With DFT-PBEsol, we obtain for a Sb substitutional on Ge in a sheet of GeO3Ti (substitution level 1/6) (remark: doubtful) an E_vac − E_VBM of 3.7 eV.
With PBEsol+D3(BJ), we obtain for the (110) face of γ-copper monobromide (No. 216) (slab thickness = 10.1 Å) an E_vac − E_VBM of 5.0 eV.
Calculations on the (001) face of tetragonal AlN3Sc2 (No. 139) (slab thickness = 6.5 Å) with DFT-r2SCAN yield an E_vac − E_VBM of 3.1 eV.
Calculations on the (001) surface of diamond cubic Si (Fd-3m) (16.3 Å film, hydrogen-capped) with HSE06@PBE yield an E_vac − E_VBM of 5.2 eV.
With HSE06@PBE, we obtain for a sheet of SnGeSe2 (Pmc21) (1 layer) (remark: doubtful) an E_vac − E_VBM of 4.9 eV.
With DFT-r2SCAN, we obtain for the (110) surface of zinc-blende HgSe (F-43m) (13.0 Å film) an E_vac − E_VBM of 5.5 eV. In the lab, HgSe (F-43m) shows an ionisation energy of 5.8 eV (photoelectric threshold).
Calculations on the (110) face of pyrite-type zinc diselenide (No. 205) (slab thickness = 6.7 Å) with DFT (LDA) yield an E_vac − E_VBM of 5.3 eV.
With DFT-PBE, we obtain for the (110) surface of BiTaO4 (I41/amd) (8.0 Å film) an E_vac − E_VBM of 7.4 eV.
With DFT-PBEsol, we obtain for the (10-10) surface of BaCl2 (P-62m) (20.8 Å film) an E_vac − E_VBM of 6.8 eV.
With DFT-PBE, we obtain for the (010) surface of Sc3InN4 (C2/m) (8.0 Å film) an E_vac − E_VBM of 3.8 eV.
With DFT-PBE, we obtain for the (010) surface of alpha-PbO2-type SnO2 (Pbcn) (11.7 Å film) an E_vac − E_VBM of 7.2 eV. As measured, SnO2 (P42/mnm) has an ionisation energy of 8.6 eV.
Calculations on the (111) face of cubic dilithium oxide (No. 225) (slab thickness = 13.4 Å) with HSE06@PBE yield an E_vac − E_VBM of 5.2 eV.
Calculations on the (001) surface of MgO (Fm-3m) (10.5 Å film) with rSCAN yield an E_vac − E_VBM of 5.5 eV. Measurements on MgO (Fm-3m) find an ionisation energy of 6.7 eV (MIES).
With TPSS, we obtain for a two-dimensional structure of monoclinic ordered SnS0.5Se1.5 (No. 8) (3 layers thick) (remark: doubtful) an E_vac − E_VBM of 6.0 eV.
With PBE+D3, we obtain for the (11-20) surface of GaAl2N3 (P3m1) (6.2 Å film) an E_vac − E_VBM of 5.7 eV.
Calculations on a sheet of Sn3S4Se2 (C2/m) (2 layers) with vdW-DF-C09 yield an E_vac − E_VBM of 6.3 eV.